[PBE0-D3(BJ)/SMD//B3LYP-D4 with no outer waters] the aqueous conversion of [B(C2H3O2)2(OH)(H2O)] (tetrahedral, singlet, ligand bound by 2 carboxyl O) to [B(C2H3O2)(C2H4O2)(OH)2] (tetrahedral, singlet, ligand bound by 2 carboxyl O, protonated at carboxyl O), balanced by liquid water; ligand, in any protonation state: acetate (remark: not checked against measurements): standard free energy change ΔG° at 25 °C = -5.9 kJ/mol